Simulation summary

According to r2SCAN, Y3Co2Pt (P4/mmm) has an absolute local spin moment on Co including SOC of 1.45 Bohr magnetons and a net spin moment with SOC of 1.13 μB per formula unit.
According to r2SCAN, La2MnIr3P4 (P-4m2) has an absolute local spin moment on Mn including SOC of 3.53 Bohr magnetons.
At the r2SCAN level, SrNi2Ir (R-3m) shows an absolute local spin moment on Ni including SOC of 0.36 Bohr magnetons, an absolute local spin moment on Ir including SOC of 0.36 Bohr magnetons and a net spin moment with SOC of 0.96 μB per formula unit.
At the r2SCAN level, Na2LiUSe4 (Fmmm) shows an absolute local spin moment on U including SOC of 1.21 Bohr magnetons.
At the r²SCAN+U level, Ba2CeWO6 (P-1) shows an absolute local spin moment on Ce including SOC of 0.92 Bohr magnetons and an absolute local spin moment on W including SOC of 0.41 Bohr magnetons.
According to r2SCAN, NpCu2Ge2 (I4/mmm) has an absolute local spin moment on Np including SOC of 3.54 Bohr magnetons.
According to r2SCAN, Rb3NaPu2O9 (P-3m1) has an absolute local spin moment on Pu including SOC of 1.11 Bohr magnetons.
At the r2SCAN level, FeIrSi (Pnma) shows an absolute local spin moment on Fe including SOC of 2.73 Bohr magnetons, an absolute local spin moment on Ir including SOC of 0.16 Bohr magnetons and a net spin moment with SOC of 2.76 μB per formula unit.
According to r²SCAN+U+rVV10, HgTiI3 (P-6c2) has an absolute local spin moment on Ti including SOC of 0.92 Bohr magnetons.
At the r2SCAN level, La2FeAuC (P4/mmm) shows an absolute local spin moment on Fe including SOC of 2.11 Bohr magnetons.
At the r²SCAN+U level, K2PuSnBr8 (P2/m) shows an absolute local spin moment on Pu including SOC of 4.61 Bohr magnetons and an absolute local spin moment on Sn including SOC of 0.21 Bohr magnetons.
According to r2SCAN, CaMgPuN3 (P2_1/m) has an absolute local spin moment on Pu including SOC of 2.82 Bohr magnetons, an absolute local spin moment on N including SOC of 0.18 Bohr magnetons and a net spin moment with SOC of 2.87 μB per formula unit.
According to r²SCAN+U, CrSnAsO6 (P42nm) has an absolute local spin moment on Cr including SOC of 2.43 Bohr magnetons.
At the r²SCAN+U level, Tl4PaNp3O12 (R-3) shows an absolute local spin moment on Np including SOC of 1.63 Bohr magnetons and a net spin moment with SOC of 5.63 μB per formula unit.
According to r2SCAN, Np2AsH2Se (P-3m1) has an absolute local spin moment on Np including SOC of 2.89 Bohr magnetons, an absolute local spin moment on As including SOC of 0.19 Bohr magnetons and a net spin moment with SOC of 6.74 μB per formula unit.
At the r2SCAN level, Cu2Te2O5Br2 (P-4) shows an absolute local spin moment on Cu including SOC of 0.62 Bohr magnetons.
According to r²SCAN+U, Sr3FeSb2O9 (C2/m) has an absolute local spin moment on Fe including SOC of 3.38 Bohr magnetons.
At the r2SCAN level, Eu5Re2O12 (C2/m) shows an absolute local spin moment on Eu including SOC of 6.14 Bohr magnetons, an absolute local spin moment on Re including SOC of 0.28 Bohr magnetons and a net spin moment with SOC of 32.81 μB per formula unit.
At the r²SCAN+U level, SrLaNiTaO6 (Cm) shows an absolute local spin moment on Ni including SOC of 1.68 Bohr magnetons and a net spin moment with SOC of 0.40 μB per formula unit.
At the r2SCAN level, Ca3PuN4 (P2/c) shows an absolute local spin moment on Pu including SOC of 2.13 Bohr magnetons and an absolute local spin moment on N including SOC of 0.14 Bohr magnetons.
According to r2SCAN, Ta4NbCr (P4/mmm) has an absolute local spin moment on Cr including SOC of 0.94 Bohr magnetons and a net spin moment with SOC of 0.82 μB per formula unit.
At the r²SCAN+U level, K2Pu2O7 (P2_1/m) shows an absolute local spin moment on Pu including SOC of 1.60 Bohr magnetons and a net spin moment with SOC of 3.70 μB per formula unit.
At the r2SCAN level, YbTcRhSi2 (I-4m2) shows an absolute local spin moment on Yb including SOC of 0.20 Bohr magnetons.
According to r²SCAN+rVV10, RbAgPu2Te4 (Cmcm) has an absolute local spin moment on Pu including SOC of 4.81 Bohr magnetons.
At the r2SCAN level, Tl2RuW3O12 (C2/m) shows an absolute local spin moment on Ru including SOC of 1.10 Bohr magnetons.
At the r²SCAN+rVV10 level, Tl3PaPu3Se8 (R-3m) shows an absolute local spin moment on Pa including SOC of 0.80 Bohr magnetons and an absolute local spin moment on Pu including SOC of 4.67 Bohr magnetons.
At the r2SCAN level, Na2PaUO6 (P2_1/c) shows an absolute local spin moment on U including SOC of 0.84 Bohr magnetons and a net spin moment with SOC of 0.94 μB per formula unit.
According to r²SCAN+rVV10, Rb3Sc2CrTe6 (C2/m) has an absolute local spin moment on Cr including SOC of 3.24 Bohr magnetons and a net spin moment with SOC of 3.01 μB per formula unit.
At the r2SCAN level, Hf2VGe2 (P4/mbm) shows an absolute local spin moment on V including SOC of 1.33 Bohr magnetons.
At the r2SCAN level, HfCo2Al5 (I4/mmm) shows an absolute local spin moment on Co including SOC of 0.29 Bohr magnetons and a net spin moment with SOC of 0.47 μB per formula unit.
According to r²SCAN+rVV10, NaAg2OsBr8 (P2/m) has an absolute local spin moment on Os including SOC of 1.21 Bohr magnetons.
According to r²SCAN+rVV10, MnSb4Se7 (C2/m) has an absolute local spin moment on Mn including SOC of 4.31 Bohr magnetons.